Simulation summary

Formula	Space group	System	Theory	Remark	Result
orthorhombic BaYAgSe2S	#63	free holes	HSE06 + spin-orbit coupling	-	S at carrier concentration 1e+18 cm⁻³ and T = 300 K 438 uV/K; S at carrier concentration 1e+19 cm⁻³ and T = 300 K 251 uV/K; S at carrier concentration 1e+20 cm⁻³ and T = 300 K 118 uV/K; S at carrier concentration 1e+21 cm⁻³ and T = 300 K 40 uV/K
tetragonal KN3	-	free holes	HSE06 + spin-orbit coupling	-	S at carrier concentration 1e+18 cm⁻³ and T = 300 K 607 uV/K; S at carrier concentration 1e+19 cm⁻³ and T = 300 K 409 uV/K; S at carrier concentration 1e+20 cm⁻³ and T = 300 K 221 uV/K; S at carrier concentration 1e+21 cm⁻³ and T = 300 K 85 uV/K
cubic Lu2O3	-	CB electrons	r2SCAN + spin-orbit coupling	-	S at carrier concentration 1e+18 cm⁻³ and T = 300 K -389 uV/K; S at carrier concentration 1e+19 cm⁻³ and T = 300 K -200 uV/K; S at carrier concentration 1e+20 cm⁻³ and T = 300 K -62 uV/K
rhombohedral LaLuO3	#167	free holes	r2SCAN + spin-orbit coupling	-	S at carrier concentration 1e+18 cm⁻³ and T = 300 K 569 uV/K; S at carrier concentration 1e+19 cm⁻³ and T = 300 K 374 uV/K; S at carrier concentration 1e+20 cm⁻³ and T = 300 K 208 uV/K; S at carrier concentration 1e+21 cm⁻³ and T = 300 K 122 uV/K
3R-MoTe2	R3m	electrons	r2SCAN + spin-orbit coupling	The undoped crystal's own electrons and holes change the coefficient by 10 μV/K or more up to 10¹⁹ per cm³ at 900 K, and the second set's often at heavier doping and lower temperature too. Those values hang on the gap, and on giving electrons and holes the same relaxation time. r2SCAN usually makes a gap too narrow. HSE06 gives these bands a gap of 1.18 eV	S at carrier concentration 1e+18 cm⁻³ and T = 300 K -628 uV/K; S at carrier concentration 1e+19 cm⁻³ and T = 300 K -430 uV/K; S at carrier concentration 1e+20 cm⁻³ and T = 300 K -242 uV/K; S at carrier concentration 1e+21 cm⁻³ and T = 300 K -88 uV/K
post-aragonite BaCO3	-	CB electrons	HSE06 + spin-orbit coupling	-	S at carrier concentration 1e+18 cm⁻³ and T = 300 K -750 uV/K; S at carrier concentration 1e+19 cm⁻³ and T = 300 K -552 uV/K; S at carrier concentration 1e+20 cm⁻³ and T = 300 K -356 uV/K; S at carrier concentration 1e+21 cm⁻³ and T = 300 K -173 uV/K
triclinic ZnTaO3	#2	CB electrons	r2SCAN + spin-orbit coupling	-	S at carrier concentration 1e+18 cm⁻³ and T = 300 K -498 uV/K; S at carrier concentration 1e+19 cm⁻³ and T = 300 K -301 uV/K; S at carrier concentration 1e+20 cm⁻³ and T = 300 K -124 uV/K; S at carrier concentration 1e+21 cm⁻³ and T = 300 K -45 uV/K
monoclinic SrAgScSe3	#11	free holes	r2SCAN + spin-orbit coupling	The undoped crystal's own electrons and holes change the coefficient by 10 μV/K or more up to 10¹⁸ per cm³ at 900 K, and the second set's often at heavier doping and lower temperature too. Those values hang on the gap, and on giving electrons and holes the same relaxation time. r2SCAN usually makes a gap too narrow. HSE06 gives these bands a gap of 1.40 eV	S at carrier concentration 1e+18 cm⁻³ and T = 300 K 473 uV/K; S at carrier concentration 1e+19 cm⁻³ and T = 300 K 280 uV/K; S at carrier concentration 1e+20 cm⁻³ and T = 300 K 118 uV/K; S at carrier concentration 1e+21 cm⁻³ and T = 300 K 17 uV/K
tetragonal LaCuOS	#129	free holes	HSE06 + spin-orbit coupling	-	S at carrier concentration 1e+18 cm⁻³ and T = 300 K 589 uV/K; S at carrier concentration 1e+19 cm⁻³ and T = 300 K 392 uV/K; S at carrier concentration 1e+20 cm⁻³ and T = 300 K 205 uV/K; S at carrier concentration 1e+21 cm⁻³ and T = 300 K 59 uV/K
monoclinic Li2ZrF6	#15	free holes	r2SCAN + spin-orbit coupling	The holes are so heavy that they may hop rather than move in bands, which the calculation assumes	S at carrier concentration 1e+18 cm⁻³ and T = 300 K 756 uV/K; S at carrier concentration 1e+19 cm⁻³ and T = 300 K 557 uV/K; S at carrier concentration 1e+20 cm⁻³ and T = 300 K 360 uV/K; S at carrier concentration 1e+21 cm⁻³ and T = 300 K 168 uV/K
orthorhombic TlAlCl4	#62	free holes	HSE06 + spin-orbit coupling	-	S at carrier concentration 1e+18 cm⁻³ and T = 300 K 640 uV/K; S at carrier concentration 1e+19 cm⁻³ and T = 300 K 442 uV/K; S at carrier concentration 1e+20 cm⁻³ and T = 300 K 248 uV/K; S at carrier concentration 1e+21 cm⁻³ and T = 300 K 84 uV/K
orthorhombic MoCoB	#62	CB electrons	HSE06 + spin-orbit coupling	-	S at carrier concentration 1e+18 cm⁻³ and T = 300 K 1 uV/K; S at carrier concentration 1e+19 cm⁻³ and T = 300 K 1 uV/K; S at carrier concentration 1e+20 cm⁻³ and T = 300 K 0 uV/K; S at carrier concentration 1e+21 cm⁻³ and T = 300 K -9 uV/K
CaAg6F8	R-3	holes	r2SCAN + spin-orbit coupling	The undoped crystal's own electrons and holes change the coefficient by 10 μV/K or more up to 10¹⁸ per cm³ at 600 K and up to 10¹⁹ at 900 K, and the second set's often at heavier doping and lower temperature too. Those values, of which some even have their sign reversed, hang on the gap, and on giving electrons and holes the same relaxation time. r2SCAN usually makes a gap too narrow. HSE06 gives these bands a gap of 2.36 eV; The holes are so heavy that they may hop rather than move in bands, which the calculation assumes	S at carrier concentration 1e+18 cm⁻³ and T = 300 K 790 uV/K; S at carrier concentration 1e+19 cm⁻³ and T = 300 K 592 uV/K; S at carrier concentration 1e+20 cm⁻³ and T = 300 K 393 uV/K; S at carrier concentration 1e+21 cm⁻³ and T = 300 K 194 uV/K
monoclinic Ca2ZnAsN	#11	CB electrons	r2SCAN + spin-orbit coupling	The undoped crystal's own electrons and holes change the coefficient by 10 μV/K or more up to 10¹⁸ per cm³ at 900 K, and the second set's often at heavier doping and lower temperature too. Those values hang on the gap, and on giving electrons and holes the same relaxation time. r2SCAN usually makes a gap too narrow. HSE06 gives these bands a gap of 1.45 eV	S at carrier concentration 1e+18 cm⁻³ and T = 300 K -616 uV/K; S at carrier concentration 1e+19 cm⁻³ and T = 300 K -419 uV/K; S at carrier concentration 1e+20 cm⁻³ and T = 300 K -228 uV/K; S at carrier concentration 1e+21 cm⁻³ and T = 300 K -80 uV/K
Ba6HfO8	Fm-3m	electrons	HSE06 + spin-orbit coupling	-	S at carrier concentration 1e+18 cm⁻³ and T = 300 K -428 uV/K; S at carrier concentration 1e+19 cm⁻³ and T = 300 K -236 uV/K; S at carrier concentration 1e+20 cm⁻³ and T = 300 K -83 uV/K; S at carrier concentration 1e+21 cm⁻³ and T = 300 K -51 uV/K
α-quartz BeF2	-	free holes	r2SCAN + spin-orbit coupling	The holes are so heavy that they may hop rather than move in bands, which the calculation assumes	S at carrier concentration 1e+18 cm⁻³ and T = 300 K 855 uV/K; S at carrier concentration 1e+19 cm⁻³ and T = 300 K 657 uV/K; S at carrier concentration 1e+20 cm⁻³ and T = 300 K 459 uV/K; S at carrier concentration 1e+21 cm⁻³ and T = 300 K 260 uV/K
hexagonal Sr6GaN5	#193	CB electrons	r2SCAN + spin-orbit coupling	The undoped crystal's own electrons and holes change the coefficient by 10 μV/K or more up to 10¹⁸ per cm³ at 600 K and up to 10¹⁹ at 900 K, and the second set's often at heavier doping and lower temperature too. Those values hang on the gap, and on giving electrons and holes the same relaxation time. r2SCAN usually makes a gap too narrow. HSE06 gives these bands a gap of 1.17 eV	S at carrier concentration 1e+18 cm⁻³ and T = 300 K -354 uV/K; S at carrier concentration 1e+19 cm⁻³ and T = 300 K -169 uV/K; S at carrier concentration 1e+20 cm⁻³ and T = 300 K -53 uV/K
orthorhombic Mg2HgS3	#43	free holes	r2SCAN + spin-orbit coupling	-	S at carrier concentration 1e+18 cm⁻³ and T = 300 K 622 uV/K; S at carrier concentration 1e+19 cm⁻³ and T = 300 K 425 uV/K; S at carrier concentration 1e+20 cm⁻³ and T = 300 K 234 uV/K; S at carrier concentration 1e+21 cm⁻³ and T = 300 K 84 uV/K
tetragonal Zr2Ni2GaSb	#122	CB electrons	HSE06 + spin-orbit coupling	-	S at carrier concentration 1e+18 cm⁻³ and T = 300 K -521 uV/K; S at carrier concentration 1e+19 cm⁻³ and T = 300 K -328 uV/K; S at carrier concentration 1e+20 cm⁻³ and T = 300 K -157 uV/K; S at carrier concentration 1e+21 cm⁻³ and T = 300 K -38 uV/K
rhombohedral Zr2Ru3Sb2	#160	CB electrons	HSE06 + spin-orbit coupling	-	S at carrier concentration 1e+18 cm⁻³ and T = 300 K -792 uV/K; S at carrier concentration 1e+19 cm⁻³ and T = 300 K -593 uV/K; S at carrier concentration 1e+20 cm⁻³ and T = 300 K -396 uV/K; S at carrier concentration 1e+21 cm⁻³ and T = 300 K -205 uV/K
orthorhombic Ca2GaAlO5	#46	free holes	r2SCAN + spin-orbit coupling	-	S at carrier concentration 1e+18 cm⁻³ and T = 300 K 593 uV/K; S at carrier concentration 1e+19 cm⁻³ and T = 300 K 394 uV/K; S at carrier concentration 1e+20 cm⁻³ and T = 300 K 197 uV/K; S at carrier concentration 1e+21 cm⁻³ and T = 300 K 40 uV/K
monoclinic Al4GeO8	#12	CB electrons	r2SCAN + spin-orbit coupling	-	S at carrier concentration 1e+18 cm⁻³ and T = 300 K -386 uV/K; S at carrier concentration 1e+19 cm⁻³ and T = 300 K -197 uV/K; S at carrier concentration 1e+20 cm⁻³ and T = 300 K -61 uV/K
cubic BaZrO3	#221	free holes	HSE06 + spin-orbit coupling	-	S at carrier concentration 1e+18 cm⁻³ and T = 300 K 735 uV/K; S at carrier concentration 1e+19 cm⁻³ and T = 300 K 537 uV/K; S at carrier concentration 1e+20 cm⁻³ and T = 300 K 341 uV/K; S at carrier concentration 1e+21 cm⁻³ and T = 300 K 156 uV/K
orthorhombic KLi2BO3	#62	free holes	r2SCAN + spin-orbit coupling	The holes are so heavy that they may hop rather than move in bands, which the calculation assumes	S at carrier concentration 1e+18 cm⁻³ and T = 300 K 791 uV/K; S at carrier concentration 1e+19 cm⁻³ and T = 300 K 592 uV/K; S at carrier concentration 1e+20 cm⁻³ and T = 300 K 394 uV/K; S at carrier concentration 1e+21 cm⁻³ and T = 300 K 194 uV/K
La3Cu3Sb4	I-43d	electrons	r2SCAN + spin-orbit coupling	The undoped crystal's own electrons and holes change the coefficient by 10 μV/K or more up to 10¹⁹ per cm³ at 600 K and up to 10¹⁹ at 900 K, and the second set's often at heavier doping and lower temperature too. Those values hang on the gap, and on giving electrons and holes the same relaxation time. r2SCAN usually makes a gap too narrow. HSE06 gives these bands a gap of 0.40 eV	S at carrier concentration 1e+18 cm⁻³ and T = 300 K -384 uV/K; S at carrier concentration 1e+19 cm⁻³ and T = 300 K -197 uV/K; S at carrier concentration 1e+20 cm⁻³ and T = 300 K -64 uV/K; S at carrier concentration 1e+21 cm⁻³ and T = 300 K -30 uV/K
Ba2MgAs2	Cmc21	electrons	HSE06 + spin-orbit coupling	-	S at carrier concentration 1e+18 cm⁻³ and T = 300 K -408 uV/K; S at carrier concentration 1e+19 cm⁻³ and T = 300 K -218 uV/K; S at carrier concentration 1e+20 cm⁻³ and T = 300 K -80 uV/K; S at carrier concentration 1e+21 cm⁻³ and T = 300 K -31 uV/K
orthorhombic Na5MoO4N	#63	CB electrons	r2SCAN + spin-orbit coupling	-	S at carrier concentration 1e+18 cm⁻³ and T = 300 K -658 uV/K; S at carrier concentration 1e+19 cm⁻³ and T = 300 K -460 uV/K; S at carrier concentration 1e+20 cm⁻³ and T = 300 K -267 uV/K; S at carrier concentration 1e+21 cm⁻³ and T = 300 K -98 uV/K
triclinic CaB4O6F2	#2	free holes	HSE06 + spin-orbit coupling	The holes are so heavy that they may hop rather than move in bands, which the calculation assumes	S at carrier concentration 1e+18 cm⁻³ and T = 300 K 806 uV/K; S at carrier concentration 1e+19 cm⁻³ and T = 300 K 607 uV/K; S at carrier concentration 1e+20 cm⁻³ and T = 300 K 408 uV/K; S at carrier concentration 1e+21 cm⁻³ and T = 300 K 207 uV/K
beta-WO3	#60	free holes	r2SCAN + spin-orbit coupling	-	S at carrier concentration 1e+18 cm⁻³ and T = 300 K 758 uV/K; S at carrier concentration 1e+19 cm⁻³ and T = 300 K 560 uV/K; S at carrier concentration 1e+20 cm⁻³ and T = 300 K 362 uV/K; S at carrier concentration 1e+21 cm⁻³ and T = 300 K 173 uV/K
monoclinic LiVO3	#15	free holes	r2SCAN + spin-orbit coupling	The holes are so heavy that they may hop rather than move in bands, which the calculation assumes	S at carrier concentration 1e+18 cm⁻³ and T = 300 K 767 uV/K; S at carrier concentration 1e+19 cm⁻³ and T = 300 K 569 uV/K; S at carrier concentration 1e+20 cm⁻³ and T = 300 K 371 uV/K; S at carrier concentration 1e+21 cm⁻³ and T = 300 K 177 uV/K
monoclinic ScInF4	#15	free holes	r2SCAN + spin-orbit coupling	-	S at carrier concentration 1e+18 cm⁻³ and T = 300 K 543 uV/K; S at carrier concentration 1e+19 cm⁻³ and T = 300 K 347 uV/K; S at carrier concentration 1e+20 cm⁻³ and T = 300 K 169 uV/K; S at carrier concentration 1e+21 cm⁻³ and T = 300 K 48 uV/K
monoclinic Sn2O3	#12	free holes	HSE06 + spin-orbit coupling	-	S at carrier concentration 1e+18 cm⁻³ and T = 300 K 632 uV/K; S at carrier concentration 1e+19 cm⁻³ and T = 300 K 434 uV/K; S at carrier concentration 1e+20 cm⁻³ and T = 300 K 239 uV/K; S at carrier concentration 1e+21 cm⁻³ and T = 300 K 69 uV/K